Computed values

[r²SCAN] BaSrAgZn in Amm2: bulk modulus K = 23 GPa
[r²SCAN] Rb2NaCo(CN)6 in P2_1/c, no. 14: bulk modulus K = 21 GPa
[r²SCAN] ScMg6Zn6 in Immm, no. 71: bulk modulus K = 63 GPa
[r²SCAN] La7NiPt4 in Cm, no. 8: bulk modulus K = 55 GPa
[r²SCAN] B2 HfRu in Pm-3m, no. 221: bulk modulus K = 209 GPa
[r²SCAN] Y2W2C3 in C2/m, no. 12: bulk modulus K = 178 GPa
[r²SCAN] Ca2Sc2CBi2 in I4/mmm: bulk modulus K = 60 GPa
[r²SCAN] Mg14CoBi in P-6m2, no. 187: bulk modulus K = 42 GPa